Q: What does r2SCAN give for a neutral Al vacancy in VFeOsAl (space group F-43m)?
A: The change of the net moment by a vacancy is 3.11 μB.

Task: estimate the PBEsol result for CsBi6Hf15N12 (space group P-31m).
Answer: shear modulus 28 GPa and Young's modulus 74 GPa